Calculated properties

## Ga in place of In close to the boundary between an amorphous Al2O3 film and the underlying bixbyite-structure In2O3(001), in bixbyite In2O3, 3.7 Å from interface 1
HISS results
remark: one site in one model; shallow levels aren't counted
stable charge across the gap of bixbyite In2O3: 0.00 e